DFT results

Q: What does optB88-vdW//rev-vdW-DF2 give for BHBr(a) → BH(a) + Br(a) on the Mo(321) facet (remark: not checked against measurements)?
A: The reaction energy relative to isolated adsorbed species, without coadsorbate interactions is -1.69 eV.

Q: What does ωB97M-V//r2SCAN+rVV10 give for the reaction N-H* + SiMe2(nBu)(NMe2) → N-SiMe2(nBu)* + HNMe2 (SiMe2(nBu)(NMe2) = butyl(dimethylamino)dimethylsilane) on non-crystalline Si3N4 with 4.3 surface NH2 and 4.3 surface NH per square nanometer (2.33 nm² cell) (remark: not checked against measurements; its edge-sharing tetrahedra may be unusually reactive; one patch of a glass that a learned potential made; the slab has a lower form)?
A: The reaction energy from the separated reactants to the adsorbed products is -1.13 eV, the reaction energy from the separated reactants to the separated products is -0.67 eV and the energy cost of desorbing the volatile by-product is 0.46 eV.

Task: estimate the ωB97M-V//r2SCAN+rVV10 result for the reaction O-Hf(OEt)3* → O-HfH(OEt)2* + MeCH=O (β-hydride elimination; following O-H* + Hf(OEt)4 → O-Hf(OEt)3* + EtOH; the grafted Hf is bonded to one O and one OH of the surface) on SiO2(101) surface (α-cristobalite) bearing 4.9 OH/nm² as single silanols (1.63 nm² cell) (remark: not checked against measurements).
Answer: reaction energy ΔEr to the isolated products 2.78 eV, E_rxn, adsorbed final state, no desorption 1.89 eV and energy needed to release the adsorbed product into the gas phase 0.90 eV

Task: estimate the optB88-vdW//rev-vdW-DF2 result for isomerization of the cyclic adsorbate cyclo[CCCHCHCHCH]* to ring-opened CCHCHCHCHC* on Ru(10-11) (remark: not checked against measurements).
Answer: reaction energy relative to isolated adsorbed species, without coadsorbate interactions -0.43 eV

Q: What does optB88-vdW//r2SCAN+rVV10 give for the reaction imidazole → C3H3N2* + H* (by C-H scission) on bare Cu(111) (0.88 nm² cell) (remark: not checked against measurements)?
A: The reaction energy from the separated reactants to the adsorbed products is -0.54 eV.

Task: estimate the HSE06-D3(BJ)//r2SCAN+rVV10 result for the reaction pyridine → C5H5N(H)* (in which the surface's O-H bond parts, with what it took from the surface in brackets) on amorphous WO3 with 4.1 OH per nm² (a model of tungsten's native oxide) (1.46 nm² cell) (remark: not checked against measurements; one patch of a glass that a learned potential made).
Answer: reaction energy from the separated reactants to the adsorbed products -1.48 eV

Q: What does r2SCAN+rVV10//rev-vdW-DF2 give for the bond-breaking step that turns adsorbed CH3C(CH2)CH2 into adsorbed CH3C(CH)CH2 plus hydrogen adatom on Al/Sc-terminated Al3Sc(111) (remark: not checked against measurements)?
A: The reaction energy relative to isolated adsorbed species, without coadsorbate interactions is -0.36 eV.

Q: What does RPBE//rev-vdW-DF2 give for the surface reaction cyclo[CH2CHCHCHCH2CHCHCH](ads) → cyclo[CCHCH2CHCHCHCH2CH](ads) + H(ads) on Rh(111) (remark: not checked against measurements)?
A: The reaction energy relative to isolated adsorbed species, without coadsorbate interactions is 0.11 eV.

Task: estimate the r2SCAN+rVV10//rev-vdW-DF2 result for the reaction cyclo[CH(SiH2)CHCHCHCH]* → cyclo[CH(SiH)CHCHCHCH]* + H* on Si-terminated Mo3Si(110) (remark: not checked against measurements).
Answer: reaction energy relative to isolated adsorbed species, without coadsorbate interactions 0.32 eV

Q: What does r2SCAN on r2SCAN+rVV10 geometries give for the reaction Si-H + H2O → Si-OH + H2 of one molecule with one Si-H bond in amorphous hydrogenated silicon nitride (SiN:H) with 20 atomic percent hydrogen (simulation cell Si44N62H26) (at one 1.48 Å bond picked as typical, with the attacked Si bonded to H at 1.48, N at 1.73, N at 1.74 and N at 1.81 Å, and the leaving H to 1 Si) (remark: the same calculation in r2SCAN+rVV10 missed its lab check on reaction energies; the glass is a bond-switching model)?
A: The E_products − E_reactants (free molecule and empty glass as reactants, byproduct removed to the gas phase) is -0.97 eV.

Task: estimate the r2SCAN+rVV10//rev-vdW-DF2 result for *SiFI3 → *SiFI2 + *I on TaSi2(10-12) (Si-terminated) (remark: not checked against measurements; the surface itself rearranges).
Answer: reaction energy relative to isolated adsorbed species, without coadsorbate interactions -1.65 eV

Q: What does r2SCAN+rVV10//rev-vdW-DF2 give for the reaction CH2NH* → CHNH* + H* on Ir(111) (remark: not checked against measurements)?
A: The reaction energy relative to isolated adsorbed species, without coadsorbate interactions is -0.24 eV.

Task: estimate the ωB97M-V//r2SCAN+rVV10 result for the reaction BH3(g) + H* → BH2* + H2(g) (exchange with a surface group; the two bonds swap partners) at a surface Si atom that is rebonded to a step on hydrogen-terminated Si(001)-2×1 surface with SB steps in the rebonded configuration (4.73 nm² cell) (remark: not checked against measurements; other bonds change too).
Answer: reaction energy from separated reactants to separated products -0.54 eV, E(adsorbed products) − E(separated reactants), before desorption -0.62 eV and energy needed to release the adsorbed product into the gas phase 0.07 eV

Q: What does optB88-vdW//rev-vdW-DF2 give for iodine transfer from adsorbed SiBrI to the Si-terminated TiSi(210) surface (b < c < a setting) to form adsorbed SiBr (remark: not checked against measurements)?
A: The reaction energy relative to isolated adsorbed species, without coadsorbate interactions is 0.10 eV.

Task: estimate the rev-vdW-DF2//r2SCAN+rVV10 result for the reaction OH* + aniline → NHPh* + H2O (surface group's replacement) on hydroxylated α-Al2O3(0001) with 15.3 bridging OH/nm² (1.37 nm² cell) (remark: not checked against measurements; the product isn't quite the equation's).
Answer: reaction energy from separated reactants to separated products 2.43 eV, E(adsorbed products) − E(separated reactants), before desorption 1.26 eV and energy needed to release the adsorbed product into the gas phase 1.18 eV

Q: What does RPBE//rev-vdW-DF2 give for the reaction Mo((CH3)3CN)2(N(CH3)2)(NH3)* → Mo((CH3)3CN)2(HN(CH3)2)(NH2)* on Mo/N-terminated β-Mo2N(001) (remark: this method puts whole depositions too far uphill; the program warned about an electronic state)?
A: The reaction energy relative to isolated adsorbed species, without coadsorbate interactions is -0.36 eV.